Computed values

H atom elimination from BH2(PH3) upon gas-phase electron capture to leave the BH(PH3)⁻ anion / ωB97M-V//ωB97X-D3(BJ) (remark: not checked against measurements) / 0 K thermochemical threshold energy: 3.82 eV